Calculations on La2Rh [R-3m] (-1.6% biaxial strain in the (0001) plane) with DFT-r2SCAN yield a cell volume per atom of 32.1 A^3/atom.